Calculated properties

PET-MAD-S 1.6+D3(BJ) (machine-learned potential) predicts that ordered Cd0.125Zn0.875Te (P3m1, trigonal) (remark: without LO-TO splitting) has a maximum zone-center phonon frequency (no LO-TO splitting) of 209 cm^-1.
PBEsol predicts that Mg2CdO3 (P-3m1) (at 2 GPa) (remark: without LO-TO splitting) has a maximum zone-center phonon frequency (no LO-TO splitting) of 584 cm^-1.